Relaxed structures from a DFT study of Hf at the coincidence interface of Cu(111) with Ta-terminated trigonal Ta2N(0001)

They can include metastable forms and reference structures, such as a clean host or a free molecule. Learned potentials proposed many of the starting structures, and made any amorphous part.

A periodic cell (Cu90HfN18Ta36), relaxed in r2SCAN with the first 31 atoms held:
145
Lattice="8.849 2.1896 0 -6.3207 6.5687 0 0 0 24.4581" pbc="T T T"
N 0.414 4.614 19.546
N 3.371 5.349 19.546
N 1.256 7.543 19.546
N -0.437 1.718 19.59
N 2.528 2.434 19.555
N 5.494 3.158 19.59
N -2.545 3.871 19.59
N -4.647 6.081 19.555
N -1.689 6.802 19.555
Ta 1.271 1.219 20.847
Ta 4.208 1.929 20.847
Ta -2.966 5.6 20.847
Ta 7.206 2.64 20.903
Ta -0.844 3.46 20.903
Ta 2.095 4.14 20.853
Ta 4.999 4.837 20.903
Ta 0.005 6.324 20.853
Ta 2.941 7.042 20.853
Cu 0.53 4.938 23.033
Cu 3.032 5.288 23.033
Cu -3.376 7.295 23.031
Cu 1.479 7.28 23.033
Cu 0.284 0.52 23.115
Cu 1.645 2.766 23.072
Cu 4.096 3.133 23.115
Cu -1.868 5.094 23.115
Cu -4.493 5.151 23.072
Cu -0.961 7.4 23.072
Cu -0.794 2.678 23.284
Cu 6.504 2.988 23.284
Cu 5.651 5.271 23.284
Cu 2.904 2.108 0.702
Cu 7.881 2.103 0.743
Cu 1.677 4.287 0.674
Cu 4.173 4.368 0.745
Cu -4.697 6.505 0.718
Cu -2.182 6.483 0.708
Cu 0.317 6.452 0.661
Cu 2.865 6.548 0.672
Cu 0.411 2.061 0.801
Cu 5.35 2.101 0.778
Cu -0.867 4.255 0.761
Cu -3.423 4.367 0.808
Cu 6.682 4.308 0.873
Cu 1.571 5.694 2.747
Cu -0.938 1.317 2.825
Cu 1.6 1.319 2.814
Cu 4.104 1.305 2.803
Cu -2.223 3.532 2.838
Cu 0.326 3.515 2.814
Cu 2.845 3.503 2.771
Cu 5.356 3.496 2.81
Cu -3.482 5.721 2.817
Cu -0.951 5.698 2.792
Cu 4.083 5.712 2.781
Cu 0.308 7.868 2.783
Cu 2.836 7.894 2.77
Cu 0.267 0.526 4.838
Cu 6.592 2.708 4.84
Cu 2.785 4.896 4.839
Cu 5.305 4.886 4.82
Cu 1.533 7.08 4.84
Cu 4.053 7.087 4.822
Cu -1.011 2.734 4.862
Cu 1.531 2.728 4.862
Cu 4.06 2.71 4.855
Cu -2.256 4.916 4.87
Cu 0.268 4.914 4.887
Cu -3.514 7.1 4.861
Cu -0.981 7.094 4.874
Cu -3.573 4.055 6.83
Cu -4.84 6.291 6.837
Cu 2.759 1.936 6.893
Cu 5.288 1.936 6.924
Cu 0.199 1.951 6.866
Cu 4.006 4.103 6.923
Cu 6.512 4.111 6.878
Cu -2.283 6.305 6.911
Cu 2.75 6.282 6.904
Cu 1.475 8.48 6.887
Cu -1.049 4.12 6.965
Cu 1.489 4.13 6.961
Cu 0.227 6.303 6.996
Cu 1.433 1.137 8.821
Cu -3.629 5.388 8.778
Cu 7.71 3.369 8.864
Cu 2.691 7.695 8.903
Cu 3.972 1.117 8.956
Cu -2.36 3.269 8.998
Cu 0.225 3.346 8.999
Cu 2.744 3.305 8.999
Cu 5.206 3.329 9.029
Cu 3.95 5.486 9.001
Cu 0.13 7.743 9.04
Cu -1.126 5.479 9.091
Cu 1.45 5.556 9.105
Cu 0.012 0.401 10.776
Cu 1.55 2.377 10.976
Hf -3.761 6.549 10.993
Cu -0.88 2.557 11.092
Cu 6.441 2.787 11.139
Cu 3.481 6.726 11.114
Cu 4.007 2.362 11.177
Cu -2.362 4.415 11.161
Cu 2.594 4.522 11.18
Cu 5.032 4.74 11.182
Cu 0.219 4.752 11.195
Cu -1.173 6.784 11.192
Cu 1.181 7.147 11.175
Ta 0.05 0.012 13.268
Ta 0.813 3.005 13.329
Ta 5.936 1.502 13.37
Ta -2.096 2.246 13.365
Ta 3.82 3.726 13.401
Ta -4.149 4.453 13.376
Ta -1.244 5.169 13.375
Ta 1.698 5.875 13.372
Ta 3.024 0.851 13.513
N -0.399 1.727 14.636
N 2.491 2.548 14.679
N 5.509 3.209 14.67
N -2.493 3.938 14.68
N 0.437 4.669 14.681
N 3.385 5.416 14.668
N -4.635 6.131 14.681
N -1.619 6.838 14.705
N 1.297 7.596 14.66
Ta 1.267 1.269 15.938
Ta 4.227 1.994 15.935
Ta 7.182 2.72 15.932
Ta -0.829 3.446 15.938
Ta 5.071 4.914 15.939
Ta -2.932 5.638 15.948
Ta 2.122 4.185 15.956
Ta 0.019 6.369 15.957
Ta 2.964 7.104 15.951
Ta -0.001 0.011 18.297
Ta 2.948 0.732 18.279
Ta 5.895 1.469 18.292
Ta -2.109 2.191 18.308
Ta 0.836 2.919 18.295
Ta 3.797 3.648 18.296
Ta -4.209 4.378 18.293
Ta -1.271 5.108 18.294
Ta 1.684 5.844 18.294

A slab (Cu90HfN18Ta36), relaxed in r2SCAN with the first 31 atoms held:
145
Lattice="8.849 2.1896 0 -6.3207 6.5687 0 0 0 35.14" pbc="T T F"
N -0.431 1.711 12.709
N 2.533 2.427 12.674
N 5.499 3.151 12.709
N -2.539 3.864 12.709
N 0.419 4.607 12.664
N 3.376 5.342 12.664
N -4.642 6.074 12.674
N -1.684 6.795 12.674
N 1.262 7.536 12.664
Ta 1.276 1.212 13.966
Ta 4.213 1.922 13.966
Ta 7.211 2.633 14.022
Ta -0.839 3.453 14.022
Ta 2.1 4.133 13.972
Ta 5.005 4.83 14.022
Ta -2.961 5.592 13.966
Ta 0.01 6.317 13.972
Ta 2.946 7.035 13.972
Cu 0.289 0.513 16.234
Cu 1.651 2.758 16.191
Cu 4.101 3.126 16.234
Cu 0.535 4.931 16.152
Cu -4.488 5.143 16.191
Cu -1.862 5.087 16.234
Cu 3.038 5.28 16.152
Cu -3.371 7.288 16.15
Cu 1.484 7.273 16.152
Cu -0.956 7.393 16.191
Cu -0.789 2.671 16.403
Cu 6.509 2.981 16.403
Cu 5.657 5.264 16.403
Ta 0.84 2.911 6.502
Ta 3.793 3.641 6.502
Ta 6.741 4.37 6.498
Ta -1.266 5.098 6.502
Ta 1.684 5.83 6.507
Ta 4.635 6.559 6.503
Ta -3.372 7.29 6.502
Ta -0.422 8.021 6.503
Ta 2.526 8.751 6.501
N -0.425 1.693 7.778
N 2.528 2.422 7.778
N 5.479 3.154 7.779
N -2.528 3.88 7.779
N 0.419 4.61 7.779
N 3.373 5.341 7.78
N -4.636 6.072 7.778
N -1.687 6.801 7.778
N 1.262 7.534 7.779
Ta 1.263 1.206 9.038
Ta 4.214 1.935 9.039
Ta 7.162 2.665 9.043
Ta -0.843 3.394 9.043
Ta 2.108 4.125 9.041
Ta 5.057 4.856 9.043
Ta -2.951 5.585 9.039
Ta -0.001 6.314 9.041
Ta 2.949 7.045 9.041
Ta 0.838 2.905 11.396
Ta 3.796 3.634 11.397
Ta 6.742 4.368 11.417
Ta -1.27 5.096 11.397
Ta 1.685 5.827 11.388
Ta 4.64 6.555 11.396
Ta -3.371 7.287 11.389
Ta -0.422 8.022 11.396
Ta 2.53 8.752 11.396
Cu 2.96 2.173 18.293
Cu 7.942 2.169 18.338
Cu -0.801 4.318 18.339
Cu 1.741 4.352 18.256
Cu 4.237 4.429 18.338
Cu 0.38 6.519 18.256
Cu -4.635 6.568 18.293
Cu -2.116 6.552 18.293
Cu 2.936 6.613 18.256
Cu 0.467 2.127 18.391
Cu 5.411 2.167 18.391
Cu -3.348 4.432 18.392
Cu 6.742 4.369 18.468
Cu 1.685 5.825 20.332
Cu -0.832 1.438 20.442
Cu 1.703 1.434 20.405
Cu 4.194 1.437 20.405
Cu 0.438 3.636 20.393
Cu 2.953 3.634 20.373
Cu 5.465 3.631 20.441
Cu -2.105 3.651 20.442
Cu -3.37 5.848 20.406
Cu -0.846 5.823 20.372
Cu 4.204 5.842 20.392
Cu 0.413 8 20.392
Cu 2.948 8.02 20.372
Cu 1.683 2.889 22.445
Cu -4.628 5.096 22.446
Cu 0.421 5.096 22.439
Cu 2.941 5.09 22.438
Cu -0.856 7.285 22.445
Cu 1.686 7.274 22.438
Cu 0.423 0.701 22.474
Cu -0.841 2.904 22.482
Cu 4.201 2.903 22.474
Cu 6.74 2.894 22.482
Cu -2.104 5.1 22.475
Cu 5.471 5.093 22.483
Cu -3.374 7.28 22.483
Cu 0.416 2.158 24.529
Cu 2.943 2.169 24.532
Cu 5.462 2.182 24.53
Cu 8.003 2.156 24.539
Cu 1.678 4.342 24.506
Cu -3.361 4.368 24.53
Cu -0.833 4.37 24.538
Cu 4.196 4.37 24.54
Cu 6.737 4.362 24.54
Cu -4.634 6.552 24.532
Cu -2.114 6.557 24.533
Cu 0.4 6.564 24.505
Cu 2.964 6.559 24.506
Cu -0.866 1.427 26.598
Cu 4.219 1.414 26.595
Cu 1.698 1.462 26.595
Cu -2.091 3.623 26.599
Cu 0.391 3.559 26.605
Cu 3.007 3.581 26.609
Cu 5.468 3.655 26.598
Cu -3.403 5.825 26.597
Cu -0.922 5.789 26.609
Cu 4.284 5.835 26.608
Cu 0.366 8.068 26.605
Cu 2.955 8.089 26.611
Hf 1.68 5.82 26.791
Cu 1.682 2.929 28.642
Cu 4.23 2.881 28.649
Cu -4.666 5.077 28.643
Cu -3.376 7.28 28.636
Cu -0.823 7.263 28.641
Cu 0.424 0.741 28.651
Cu -0.862 2.894 28.66
Cu 6.737 2.917 28.658
Cu -2.14 5.083 28.652
Cu 5.487 5.083 28.661
Cu 0.376 5.07 28.907
Cu 2.983 5.063 28.905
Cu 1.684 7.327 28.903

A slab (Cu90HfN18Ta36), relaxed in r2SCAN with the first 31 atoms held:
145
Lattice="8.849 2.1896 0 -6.3207 6.5687 0 0 0 35.14" pbc="T T F"
N -0.431 1.711 12.709
N 2.533 2.427 12.674
N 5.499 3.151 12.709
N -2.539 3.864 12.709
N 0.419 4.607 12.664
N 3.376 5.342 12.664
N -4.642 6.074 12.674
N -1.684 6.795 12.674
N 1.262 7.536 12.664
Ta 1.276 1.212 13.966
Ta 4.213 1.922 13.966
Ta 7.211 2.633 14.022
Ta -0.839 3.453 14.022
Ta 2.1 4.133 13.972
Ta 5.005 4.83 14.022
Ta -2.961 5.592 13.966
Ta 0.01 6.317 13.972
Ta 2.946 7.035 13.972
Cu 0.289 0.513 16.234
Cu 1.651 2.758 16.191
Cu 4.101 3.126 16.234
Cu 0.535 4.931 16.152
Cu -4.488 5.143 16.191
Cu -1.862 5.087 16.234
Cu 3.038 5.28 16.152
Cu -3.371 7.288 16.15
Cu 1.484 7.273 16.152
Cu -0.956 7.393 16.191
Cu -0.789 2.671 16.403
Cu 6.509 2.981 16.403
Cu 5.657 5.264 16.403
Ta 0.841 2.912 6.503
Ta 3.793 3.642 6.503
Ta 6.741 4.372 6.5
Ta -1.265 5.1 6.503
Ta 1.685 5.831 6.509
Ta 4.635 6.56 6.503
Ta -3.372 7.291 6.503
Ta -0.421 8.022 6.503
Ta 2.526 8.752 6.503
N -0.424 1.694 7.78
N 2.528 2.424 7.779
N 5.479 3.155 7.78
N -2.528 3.881 7.78
N 0.419 4.611 7.781
N 3.374 5.343 7.78
N -4.635 6.074 7.779
N -1.686 6.803 7.779
N 1.263 7.536 7.781
Ta 1.264 1.207 9.039
Ta 4.214 1.937 9.039
Ta 7.163 2.667 9.043
Ta -0.843 3.396 9.043
Ta 2.108 4.126 9.042
Ta 5.057 4.857 9.043
Ta -2.95 5.586 9.039
Ta -0.001 6.315 9.041
Ta 2.949 7.046 9.041
Ta 0.839 2.905 11.397
Ta 3.797 3.634 11.398
Ta 6.742 4.368 11.418
Ta -1.27 5.096 11.398
Ta 1.685 5.828 11.388
Ta 4.64 6.555 11.397
Ta -3.371 7.287 11.389
Ta -0.422 8.023 11.397
Ta 2.53 8.753 11.397
Cu 2.962 2.173 18.297
Cu 7.942 2.169 18.34
Cu -0.801 4.319 18.34
Cu 1.741 4.354 18.255
Cu 4.237 4.43 18.339
Cu 0.381 6.519 18.255
Cu -4.634 6.572 18.297
Cu -2.119 6.553 18.297
Cu 2.936 6.614 18.256
Cu 0.468 2.127 18.389
Cu 5.41 2.166 18.389
Cu -3.349 4.435 18.389
Cu 6.743 4.369 18.469
Cu 1.685 5.827 20.333
Cu -0.828 1.439 20.438
Cu 1.705 1.441 20.416
Cu 4.198 1.435 20.415
Cu 0.441 3.638 20.392
Cu 2.953 3.635 20.372
Cu 5.463 3.63 20.437
Cu -2.106 3.655 20.438
Cu -3.374 5.847 20.416
Cu -0.846 5.825 20.373
Cu 4.205 5.844 20.392
Cu 0.412 8 20.391
Cu 2.95 8.021 20.373
Cu 0.424 5.096 22.44
Cu 2.943 5.091 22.44
Cu 1.687 7.275 22.438
Cu 0.428 0.705 22.473
Cu -0.84 2.906 22.47
Cu 1.686 2.901 22.464
Cu 4.202 2.898 22.474
Cu 6.744 2.896 22.469
Cu -4.638 5.092 22.463
Cu -2.106 5.101 22.475
Cu 5.471 5.092 22.47
Cu -3.372 7.28 22.497
Cu -0.845 7.279 22.463
Cu 0.419 2.17 24.527
Cu 2.943 2.174 24.546
Cu 5.473 2.174 24.527
Cu 8.006 2.168 24.524
Cu -3.373 4.363 24.527
Cu -0.843 4.367 24.523
Cu 1.681 4.364 24.518
Cu 4.205 4.362 24.523
Cu 6.738 4.362 24.521
Cu -4.638 6.548 24.547
Cu 2.946 6.549 24.519
Cu -2.106 6.554 24.546
Cu 0.421 6.552 24.519
Cu -0.851 1.44 26.576
Cu 1.688 1.432 26.622
Cu 4.201 1.434 26.621
Cu -2.11 3.624 26.577
Cu 0.411 3.63 26.576
Cu 2.944 3.629 26.592
Cu 5.476 3.631 26.576
Cu -3.374 5.825 26.621
Cu -0.844 5.817 26.592
Cu 1.68 5.817 26.59
Cu 4.21 5.811 26.577
Cu 0.423 8.011 26.576
Cu 2.945 8.005 26.592
Cu 0.343 0.684 28.645
Cu -0.838 2.869 28.633
Cu 6.709 2.902 28.633
Cu 1.63 2.952 28.645
Cu 4.228 2.972 28.644
Cu -4.663 5.015 28.645
Cu -2.056 5.033 28.645
Cu 0.409 5.11 28.646
Cu 2.928 5.068 28.646
Cu 5.493 5.107 28.633
Cu -0.774 7.292 28.643
Cu 1.705 7.27 28.647
Hf -3.376 7.275 28.968

A slab (Cu91HfN18Ta36), relaxed in r2SCAN with the first 31 atoms held:
146
Lattice="8.849 2.1896 0 -6.3207 6.5687 0 0 0 35.14" pbc="T T F"
N -0.431 1.711 12.709
N 2.533 2.427 12.674
N 5.499 3.151 12.709
N -2.539 3.864 12.709
N 0.419 4.607 12.664
N 3.376 5.342 12.664
N -4.642 6.074 12.674
N -1.684 6.795 12.674
N 1.262 7.536 12.664
Ta 1.276 1.212 13.966
Ta 4.213 1.922 13.966
Ta 7.211 2.633 14.022
Ta -0.839 3.453 14.022
Ta 2.1 4.133 13.972
Ta 5.005 4.83 14.022
Ta -2.961 5.592 13.966
Ta 0.01 6.317 13.972
Ta 2.946 7.035 13.972
Cu 0.289 0.513 16.234
Cu 1.651 2.758 16.191
Cu 4.101 3.126 16.234
Cu 0.535 4.931 16.152
Cu -4.488 5.143 16.191
Cu -1.862 5.087 16.234
Cu 3.038 5.28 16.152
Cu -3.371 7.288 16.15
Cu 1.484 7.273 16.152
Cu -0.956 7.393 16.191
Cu -0.789 2.671 16.403
Cu 6.509 2.981 16.403
Cu 5.657 5.264 16.403
Hf 1.26 1.211 4.323
Ta 0.841 2.913 6.485
Ta 3.794 3.641 6.482
Ta 6.742 4.37 6.478
Ta -1.262 5.101 6.493
Ta 1.681 5.831 6.498
Ta 4.636 6.559 6.482
Ta -3.369 7.288 6.479
Ta -0.42 8.017 6.493
Ta 2.525 8.747 6.481
N -0.418 1.692 7.777
N 2.524 2.419 7.776
N 5.477 3.165 7.772
N -2.534 3.874 7.772
N 0.409 4.653 7.789
N 3.383 5.34 7.773
N -4.637 6.079 7.775
N -1.646 6.791 7.786
N 1.232 7.505 7.789
Ta 1.264 1.207 9.047
Ta 4.217 1.938 9.037
Ta 7.159 2.667 9.041
Ta -0.844 3.398 9.041
Ta 2.109 4.13 9.04
Ta -2.948 5.584 9.037
Ta 2.947 7.044 9.04
Ta 5.057 4.857 9.052
Ta -0.002 6.315 9.082
Ta 0.839 2.905 11.396
Ta 3.796 3.634 11.399
Ta 6.743 4.367 11.418
Ta -1.272 5.093 11.407
Ta 1.689 5.827 11.398
Ta 4.64 6.556 11.397
Ta -3.37 7.287 11.389
Ta -0.422 8.025 11.406
Ta 2.53 8.753 11.397
Cu 2.962 2.172 18.296
Cu 7.943 2.169 18.339
Cu -0.8 4.319 18.339
Cu 1.741 4.353 18.255
Cu 4.237 4.429 18.339
Cu 0.381 6.519 18.255
Cu -4.634 6.571 18.297
Cu -2.118 6.552 18.297
Cu 2.936 6.613 18.256
Cu 0.467 2.127 18.389
Cu 5.411 2.167 18.389
Cu -3.347 4.433 18.39
Cu 6.743 4.369 18.468
Cu 1.686 5.825 20.332
Cu -0.83 1.438 20.44
Cu 1.704 1.44 20.412
Cu 4.2 1.434 20.412
Cu 0.439 3.636 20.392
Cu 2.953 3.634 20.372
Cu 5.464 3.631 20.439
Cu -2.104 3.652 20.44
Cu -3.375 5.845 20.412
Cu -0.846 5.824 20.373
Cu 4.205 5.842 20.391
Cu 0.413 8 20.391
Cu 2.95 8.02 20.373
Cu 0.421 5.096 22.439
Cu 2.942 5.09 22.438
Cu 1.686 7.274 22.438
Cu 0.426 0.705 22.472
Cu -0.84 2.904 22.476
Cu 1.685 2.901 22.46
Cu 4.203 2.898 22.473
Cu 6.741 2.894 22.476
Cu -4.639 5.091 22.46
Cu -2.108 5.1 22.473
Cu 5.472 5.093 22.476
Cu -3.373 7.281 22.485
Cu -0.846 7.279 22.461
Cu 0.418 2.17 24.531
Cu 2.942 2.174 24.536
Cu 5.471 2.173 24.532
Cu 8.003 2.167 24.525
Cu -3.375 4.364 24.531
Cu -0.844 4.366 24.524
Cu 1.679 4.364 24.515
Cu 4.204 4.364 24.525
Cu 6.737 4.362 24.533
Cu -4.638 6.549 24.536
Cu 2.945 6.55 24.515
Cu -2.109 6.554 24.536
Cu 0.418 6.552 24.515
Cu -0.85 1.433 26.584
Cu 1.678 1.435 26.59
Cu 4.206 1.437 26.59
Cu -2.111 3.627 26.584
Cu 0.415 3.626 26.581
Cu 2.939 3.627 26.584
Cu 5.468 3.628 26.584
Cu -3.376 5.815 26.591
Cu -0.847 5.817 26.584
Cu 1.678 5.816 26.577
Cu 4.205 5.816 26.582
Cu 0.415 8.005 26.582
Cu 2.943 8.002 26.584
Cu 0.413 0.703 28.628
Cu -0.85 2.893 28.624
Cu 1.677 2.894 28.627
Cu 4.206 2.895 28.627
Cu 6.734 2.894 28.624
Cu -4.642 5.083 28.628
Cu -2.112 5.084 28.627
Cu 0.416 5.083 28.623
Cu 2.942 5.084 28.624
Cu 5.471 5.085 28.625
Cu -3.378 7.273 28.632
Cu -0.848 7.274 28.626
Cu 1.679 7.272 28.623

A slab (Cu91HfN18Ta36), relaxed in r2SCAN with the first 31 atoms held:
146
Lattice="8.849 2.1896 0 -6.3207 6.5687 0 0 0 35.14" pbc="T T F"
N -0.431 1.711 12.709
N 2.533 2.427 12.674
N 5.499 3.151 12.709
N -2.539 3.864 12.709
N 0.419 4.607 12.664
N 3.376 5.342 12.664
N -4.642 6.074 12.674
N -1.684 6.795 12.674
N 1.262 7.536 12.664
Ta 1.276 1.212 13.966
Ta 4.213 1.922 13.966
Ta 7.211 2.633 14.022
Ta -0.839 3.453 14.022
Ta 2.1 4.133 13.972
Ta 5.005 4.83 14.022
Ta -2.961 5.592 13.966
Ta 0.01 6.317 13.972
Ta 2.946 7.035 13.972
Cu 0.289 0.513 16.234
Cu 1.651 2.758 16.191
Cu 4.101 3.126 16.234
Cu 0.535 4.931 16.152
Cu -4.488 5.143 16.191
Cu -1.862 5.087 16.234
Cu 3.038 5.28 16.152
Cu -3.371 7.288 16.15
Cu 1.484 7.273 16.152
Cu -0.956 7.393 16.191
Cu -0.789 2.671 16.403
Cu 6.509 2.981 16.403
Cu 5.657 5.264 16.403
Hf -4.628 6.087 4.338
Ta -2.102 2.186 6.497
Ta 0.843 2.902 6.46
Ta 3.787 3.644 6.501
Ta -1.273 5.101 6.46
Ta 1.689 5.835 6.467
Ta 4.638 6.55 6.502
Ta -3.363 7.298 6.503
Ta -0.419 8.014 6.502
Ta 2.517 8.754 6.502
N -0.416 1.738 7.786
N 2.5 2.46 7.785
N 5.48 3.156 7.772
N -2.484 3.887 7.786
N 0.42 4.611 7.756
N 3.333 5.327 7.787
N -4.635 6.073 7.823
N -1.651 6.774 7.785
N 1.247 7.495 7.787
Ta 4.209 1.933 9.017
Ta 7.169 2.665 9.021
Ta 5.055 4.864 9.022
Ta 1.262 1.217 9.053
Ta -0.838 3.401 9.06
Ta 2.102 4.129 9.06
Ta -2.941 5.584 9.053
Ta 0.001 6.31 9.06
Ta 2.943 7.041 9.056
Ta 0.839 2.904 11.409
Ta 3.799 3.633 11.39
Ta 6.741 4.366 11.409
Ta -1.271 5.096 11.41
Ta 1.686 5.829 11.401
Ta 4.641 6.553 11.396
Ta -3.369 7.289 11.388
Ta -0.423 8.025 11.388
Ta 2.528 8.754 11.396
Cu 2.962 2.17 18.296
Cu 7.943 2.167 18.339
Cu -0.801 4.317 18.339
Cu 1.741 4.351 18.255
Cu 4.237 4.428 18.339
Cu 0.381 6.517 18.255
Cu -4.634 6.569 18.297
Cu -2.119 6.551 18.297
Cu 2.936 6.612 18.256
Cu 0.467 2.125 18.389
Cu 5.411 2.166 18.388
Cu -3.347 4.431 18.39
Cu 6.743 4.367 18.467
Cu 1.685 5.822 20.331
Cu -0.831 1.435 20.439
Cu 1.703 1.437 20.412
Cu 4.199 1.431 20.411
Cu -2.105 3.649 20.44
Cu 0.438 3.633 20.391
Cu 2.953 3.631 20.372
Cu 5.463 3.628 20.439
Cu -3.375 5.842 20.413
Cu -0.847 5.821 20.372
Cu 4.204 5.838 20.391
Cu 0.413 7.997 20.391
Cu 2.949 8.017 20.373
Cu 0.42 5.092 22.439
Cu 2.941 5.086 22.438
Cu 1.685 7.27 22.437
Cu 0.425 0.7 22.472
Cu -0.841 2.9 22.476
Cu 1.684 2.897 22.46
Cu 4.202 2.894 22.473
Cu 6.74 2.89 22.475
Cu -4.64 5.087 22.46
Cu -2.109 5.096 22.473
Cu 5.471 5.088 22.476
Cu -3.374 7.277 22.484
Cu -0.847 7.275 22.46
Cu 0.417 2.165 24.531
Cu 2.941 2.169 24.536
Cu 5.47 2.168 24.531
Cu 8.002 2.161 24.524
Cu -3.376 4.359 24.531
Cu -0.845 4.36 24.524
Cu 1.678 4.359 24.515
Cu 4.203 4.359 24.524
Cu 6.736 4.356 24.532
Cu -4.64 6.543 24.536
Cu -2.11 6.549 24.536
Cu 0.417 6.547 24.514
Cu 2.944 6.545 24.515
Cu -0.851 1.427 26.584
Cu 1.677 1.429 26.59
Cu 4.205 1.431 26.59
Cu -2.113 3.621 26.584
Cu 0.413 3.62 26.581
Cu 2.938 3.621 26.584
Cu 5.466 3.622 26.584
Cu -3.378 5.809 26.591
Cu -0.848 5.811 26.583
Cu 1.677 5.81 26.577
Cu 4.204 5.81 26.582
Cu 0.413 7.998 26.581
Cu 2.942 7.996 26.584
Cu 0.412 0.696 28.628
Cu -0.851 2.887 28.624
Cu 1.676 2.887 28.627
Cu 4.204 2.889 28.627
Cu 6.733 2.888 28.624
Cu -4.643 5.076 28.627
Cu -2.113 5.077 28.627
Cu 0.414 5.077 28.623
Cu 2.941 5.077 28.624
Cu 5.469 5.078 28.625
Cu -3.379 7.266 28.632
Cu -0.85 7.267 28.626
Cu 1.677 7.266 28.623

A slab (Cu91HfN18Ta36, net moment 1.8 μB), relaxed in r2SCAN with the first 31 atoms held:
146
Lattice="8.849 2.1896 0 -6.3207 6.5687 0 0 0 35.14" pbc="T T F"
N -0.431 1.711 12.709
N 2.533 2.427 12.674
N 5.499 3.151 12.709
N -2.539 3.864 12.709
N 0.419 4.607 12.664
N 3.376 5.342 12.664
N -4.642 6.074 12.674
N -1.684 6.795 12.674
N 1.262 7.536 12.664
Ta 1.276 1.212 13.966
Ta 4.213 1.922 13.966
Ta 7.211 2.633 14.022
Ta -0.839 3.453 14.022
Ta 2.1 4.133 13.972
Ta 5.005 4.83 14.022
Ta -2.961 5.592 13.966
Ta 0.01 6.317 13.972
Ta 2.946 7.035 13.972
Cu 0.289 0.513 16.234
Cu 1.651 2.758 16.191
Cu 4.101 3.126 16.234
Cu 0.535 4.931 16.152
Cu -4.488 5.143 16.191
Cu -1.862 5.087 16.234
Cu 3.038 5.28 16.152
Cu -3.371 7.288 16.15
Cu 1.484 7.273 16.152
Cu -0.956 7.393 16.191
Cu -0.789 2.671 16.403
Cu 6.509 2.981 16.403
Cu 5.657 5.264 16.403
Hf 1.26 1.209 4.308
Ta 0.84 2.904 6.465
Ta 3.794 3.643 6.484
Ta 6.736 4.371 6.48
Ta -1.267 5.099 6.497
Ta 1.681 5.83 6.503
Ta 4.634 6.556 6.483
Ta -3.379 7.29 6.462
Ta -0.424 8.02 6.497
Ta 2.528 8.753 6.463
N -0.421 1.692 7.779
N 2.523 2.42 7.778
N 5.475 3.164 7.777
N -2.536 3.874 7.777
N 0.411 4.636 7.786
N 3.38 5.34 7.778
N -4.639 6.077 7.777
N -1.663 6.795 7.783
N 1.243 7.518 7.785
Ta 1.262 1.207 9.046
Ta 4.216 1.936 9.045
Ta 7.158 2.665 9.049
Ta -0.845 3.4 9.049
Ta 2.106 4.13 9.048
Ta -2.948 5.584 9.045
Ta 2.945 7.044 9.048
Ta 5.055 4.857 9.054
Ta -0.003 6.315 9.075
Ta 0.838 2.905 11.4
Ta 3.796 3.634 11.4
Ta 6.742 4.367 11.419
Ta -1.272 5.094 11.408
Ta 1.688 5.827 11.398
Ta 4.64 6.555 11.398
Ta -3.371 7.287 11.393
Ta -0.423 8.025 11.406
Ta 2.529 8.753 11.401
Cu 2.962 2.171 18.297
Cu 7.943 2.168 18.34
Cu -0.801 4.318 18.34
Cu 1.741 4.352 18.255
Cu 4.237 4.428 18.339
Cu 0.381 6.518 18.256
Cu -4.634 6.57 18.298
Cu -2.118 6.551 18.297
Cu 2.936 6.612 18.257
Cu 0.467 2.126 18.389
Cu 5.411 2.166 18.389
Cu -3.347 4.432 18.39
Cu 6.743 4.368 18.468
Cu 1.685 5.823 20.332
Cu -0.831 1.436 20.44
Cu 1.703 1.438 20.413
Cu 4.2 1.432 20.412
Cu 0.439 3.635 20.392
Cu 2.953 3.632 20.372
Cu 5.464 3.63 20.439
Cu -2.105 3.65 20.44
Cu -3.375 5.843 20.413
Cu -0.847 5.822 20.373
Cu 4.204 5.84 20.392
Cu 0.413 7.998 20.391
Cu 2.949 8.018 20.373
Cu 0.421 5.093 22.439
Cu 2.942 5.087 22.439
Cu 1.686 7.272 22.438
Cu 0.426 0.702 22.472
Cu -0.841 2.901 22.477
Cu 1.685 2.899 22.461
Cu 4.203 2.896 22.473
Cu 6.74 2.892 22.476
Cu -4.639 5.089 22.46
Cu -2.108 5.098 22.474
Cu 5.471 5.09 22.476
Cu -3.374 7.278 22.485
Cu -0.846 7.277 22.461
Cu 0.417 2.167 24.531
Cu 2.942 2.171 24.537
Cu 5.471 2.17 24.532
Cu 8.003 2.164 24.525
Cu -3.375 4.361 24.531
Cu -0.844 4.362 24.524
Cu 1.679 4.361 24.515
Cu 4.204 4.361 24.525
Cu 6.737 4.359 24.533
Cu -4.639 6.545 24.537
Cu 0.418 6.549 24.515
Cu 2.944 6.547 24.515
Cu -2.11 6.551 24.537
Cu -0.85 1.43 26.584
Cu 1.677 1.431 26.591
Cu 4.206 1.434 26.591
Cu -2.112 3.623 26.585
Cu 0.414 3.622 26.581
Cu 2.939 3.623 26.585
Cu 5.467 3.624 26.585
Cu -3.377 5.811 26.591
Cu -0.847 5.813 26.584
Cu 1.678 5.812 26.578
Cu 4.205 5.813 26.583
Cu 0.414 8.001 26.582
Cu 2.943 7.999 26.585
Cu 0.413 0.699 28.628
Cu -0.85 2.889 28.625
Cu 1.677 2.89 28.628
Cu 4.205 2.891 28.628
Cu 6.734 2.89 28.625
Cu -4.643 5.079 28.628
Cu -2.112 5.08 28.628
Cu 0.415 5.079 28.624
Cu 2.941 5.08 28.625
Cu 5.47 5.081 28.626
Cu -3.378 7.269 28.633
Cu -0.849 7.27 28.627
Cu 1.678 7.268 28.624
